L10 AuCu, (001) plane strained biaxially by +1% by rev-vdW-DF2 (remark: without LO-TO splitting) => top zone-centre optical mode 202 cm^-1
perovskite SrBiO3 by HSE06@PBE => calculated band-gap energy 1.15 eV
β-tridymite silica, (0001) plane strained biaxially by +2.4% by AM05 => average electron effective mass 0.99 m_e [expt.: SiO2 (amorphous): electron mass = 0.5 m_e (film, tunnelling effective mass, thermally grown thin oxide, Fowler-Nordheim tunnelling)]
CdHgSSe [P3m1], +0.8% strain applied along the [0001] axis by GGA-PBEsol => lowest ω_opt(Γ) (< 0 if imaginary) 27.30 cm^-1
Li7TaS6 [R3] by LAK (remark: doubtful) => average electron effective mass 1.13 m_e
Ba2RuTaO6 [P4/mmm], +3% biaxial strain in the (001) plane by GGA-PBE => a-axis length 4.218 angstrom, lattice parameter c 8.023 angstrom, mass density 7.591 g cm⁻³, mean nearest-neighbor separation 2.195 angstrom, shortest Ru nearest-neighbour distance 2.063 angstrom, maximum first-shell bond length around ruthenium 2.109 angstrom
Zr5Nb [Pmm2] by PET-OMAD-S (machine-learned potential) => E_f 0.06 eV per atom
8H-zinc sulfide, (0001) plane strained biaxially by -1% by GLLB-SC => calculated band-gap energy 3.78 eV [expt.: unstrained ZnS (8H, P63mc): band gap = 3.83 eV]